{"formula": "Hf replacing Al at the 180° (101̄0) DW in wurtzite-phase AlN", "case": "IDB*-type inversion domain wall (zigzag), defect in the +1 charge state, areal defect density 1/93 Å⁻², flat-wall migration", "xc": "r²SCAN on r²SCAN+rVV10 geometries", "remark": "not checked against measurements; uncorrected for its images' field, which can attract the wall", "barrier to the wall stepping through the defect in the more favourable direction [eV]": 2.849, "energy barrier for the domain wall to step through the defect in the harder direction [eV]": 2.888, "overall migration barrier of the domain wall past the defect in the easier direction [eV]": 3.178, "Ea for domain-wall motion past the defect (overall, hard direction) [eV]": 3.191}
{"formula": "In₂O₃ (cubic, Ia-3) with a substitutional Tl content of 9.5×10²⁰/cm³ (3.12% of In lattice sites)", "case": "neutral dopant in a periodic supercell, site coordinated by 6 O, undoped r2SCAN lattice parameters, site symmetry 2, without SOC", "xc": "LAK on r²SCAN geometries", "remark": "not checked against measurements; another form is close in energy, and other methods may prefer it", "impurity potential seen by electrons 1.21 eV from EC at a crystal momentum transfer of 0.62 Å⁻¹ (rms matrix element × V_cell) [eV Å³]": 92}
{"formula": "a-InGaZnO₄ (cooling rate 3 K/ps)", "case": "Zn atom (bonded to 5 O; to 4 O without the defect; 3.60 Å from the defect) at an O vacancy (charge +2; the missing O was bonded to 1 In, 1 Ga and 2 Zn; nearest metals Zn at 2.1 Å, Zn at 2.2 Å, Ga at 2.2 Å, In at 2.3 Å and Ga at 2.9 Å)", "xc": "DFT-r2SCAN", "remark": "not checked against measurements; a learned potential made the glass; without the cell's charged background, about 0.2 eV higher per unit of positive charge; with the core hole its sign may differ", "initial-state chemical shift of the Zn 1s binding energy from its mean in the defect-free film [eV]": 0.11, "initial-state Zn 1s core-level binding energy shift relative to the same atom in the defect-free structure [eV]": -0.07}
{"formula": "the reaction HCOOH* → COOH* + H* on Rh(111) precovered with 6.0 CO per nm²", "case": "1.01 nm² cell", "xc": "optB88-vdW//rev-vdW-DF2", "remark": "the same calculation in rev-vdW-DF2 missed its lab check on clean surfaces' barriers", "activation energy (Ea) relative to the adsorbed reactant state [eV]": 0.62, "reverse barrier height, Eb,rev, from products at infinite separation on the surface [eV]": 0.93}